Calculated properties

Q: What does HSE06 ΔSCF on r²SCAN+rVV10 geometries give for a surface O atom (bonded to 2 Hf, and to Ti of the adsorbate; 0.2 Å below the adsorbate-free surface's top heavy atom) beside intact adsorbed TiCl4 on fluorinated monoclinic HfO2(001), with 7.6 bridging F per nm² (coverage 0.95 per nm²) (remark: its lab check passed, but had no case like this; one of several forms of this termination; the surface is metastable, as it has a lower form)?
A: The O 1s core-level binding energy (CLBE, from the surface's pre-adsorption vacuum level, aligned to one measured peak) is 536.71 eV and the O 1s relative binding energy (substrate line set to zero) is 0.23 eV.